## tetragonal ordered Rb0.5K0.5Br0.5I0.5 [P4/mmm], (110) facet, 6.9 Å film
HSE06+D3(BJ) results
electron affinity χ: 1.44 eV

## rhombohedral zinc telluride (ZnTe) [R-3m], 2D sheet, 3 layers
DFT-LDA results
electron affinity χ: 3.87 eV
expt.: ZnTe (F-43m): electron affinity 3.5 eV (approximate value)

## tetragonal Na2TlPO4 [I-42m], (100) facet, 5.6 Å film
r²SCAN results
electron affinity χ: 2.03 eV

## Sb4STe5, sheet
HISS results
electron affinity χ: 4.25 eV

## CdHg3ZnTe5 [Imm2], (100) surface, 9.1 Å film
r²SCAN results
electron affinity χ: 4.14 eV

## orthorhombic GaAl2As3 [Pmn2_1], (100) facet, 6.0 Å film
r²SCAN results
electron affinity χ: 4.89 eV

## monoclinic In6P2As3Sb [P2/m], (110) facet, 3.4 Å film
rMS-RPBEl results
electron affinity χ: 4.37 eV

## tetragonal K2MgH4 [I4/mmm], (001) facet, 6.7 Å film
GGA-PBEsol results
electron affinity χ: 0.68 eV

## tetragonal ordered Ga0.5Al0.5Bi [I-42d], (110) facet, 6.7 Å film
HSE12 results
electron affinity χ: 4.16 eV

## Sn3S4Se2, 2D sheet
DFT-LDA results
electron affinity χ: 5.49 eV

## alpha-dirubidium telluride [Pnma], (010) facet, 5.5 Å film
HSE results
electron affinity χ: 0.91 eV
expt.: Rb2Te (phase not stated): electron affinity 0.5 eV

## rhombohedral TlTaF6 [R-3m], (11-20) facet, 7.8 Å film
GGA-PBEsol results
electron affinity χ: 3.45 eV

## LiScI4 [C2/m], sheet, 2 layers
rVV10 results
electron affinity χ: 4.72 eV

## gray tin (elemental tin), (311) facet, 7.9 Å film, hydrogen-capped
DFT-LDA results
electron affinity χ: 3.97 eV

## perovskite LaNiO3 [R-3c], (11-20) facet, 8.1 Å film
HSE results
remark: doubtful
electron affinity χ: 6.26 eV

## orthorhombic Cd2HgTe3 [Pmn2_1], (100) facet, 9.2 Å film
r2SCAN+rVV10 results
electron affinity χ: 3.93 eV

## Cu2ZrS3, neutral missing S atom (next to 2 Cu and 2 Zr) in a sheet, 36-atom cell
DFT-LDA results
electron affinity χ: 4.93 eV

## Ga4TeSeS2, neutral S-on-Se antisite in a sheet, 32-atom cell
GGA-PBEsol results
remark: doubtful
electron affinity χ: 4.11 eV

## K2MoO2S2 [C2/c], (001) surface, 8.2 Å film
r2SCAN+rVV10 results
electron affinity χ: 3.43 eV

## Sr2SeBr2 [R-3m], sheet, 2 layers
PBEsol+D3(BJ)+SOC results
electron affinity χ: 3.30 eV

## PtTeCl2, 2D sheet
GGA-PBEsol results
electron affinity χ: 5.42 eV

## In4S3Se3 [C2], (100) surface, 4.9 Å film
r²SCAN results
electron affinity χ: 5.19 eV

## orthorhombic Sr2MgSb2 [Cmc2_1], (110) facet, 9.2 Å film
r²SCAN results
electron affinity χ: 2.09 eV

## Al5P4Sb [I-4], (100) surface, 4.4 Å film
BLYP+D3 results
electron affinity χ: 4.39 eV

## tetragonal AgZn2GaS4 [I-42m], (100) facet, 11.0 Å film
r²SCAN results
electron affinity χ: 4.57 eV

## monoclinic Na2ThAg2Se4 [C2/m], (001) facet, 20.8 Å film
HSE results
electron affinity χ: 2.37 eV

## rhombohedral BiSbSeTe2 [R3m], 2D sheet, 1 layer
rev-vdW-DF2 results
remark: doubtful
electron affinity χ: 4.97 eV

## orthorhombic cadmium selenate (CdSeO4) [Pmn2_1], (100) facet, 13.1 Å film
GGA-PBEsol results
electron affinity χ: 5.90 eV

## Al5PAsSb3 [Imm2], (100) surface, 8.4 Å film
HSE results
electron affinity χ: 4.03 eV

## trigonal PbSn2Se2Te [P3m1], (11-20) facet, 6.5 Å film
MS-B86bl results
electron affinity χ: 3.84 eV

## monoclinic ordered GeS0.5Se0.25Te0.25 [P2_1/m], (010) facet, 9.8 Å film
GGA-PBEsol results
electron affinity χ: 4.12 eV

## rhombohedral Na2Li2SrP2 [R-3m], (11-20) facet, 6.6 Å film
HSE results
electron affinity χ: 2.57 eV